Simulation summary

Compound, System, Theory, Remark, Transition level above valence band of 4H-SiC (-1/-2) [eV]
"C vacancy near the 4H-SiC/nitrided SiO2 interface, polar faces", "3.2 Å into the 4H-SiC from interface 2, the C face, (000-1), of 4H-SiC against nitrided SiO2, at a site bonded to 4 Si", TASK, one site in one model; includes a wider rearrangement of the stack; involves a charge that breaks a bond of the interface's own; the same calculation in HSE06 missed its lab check, 2.89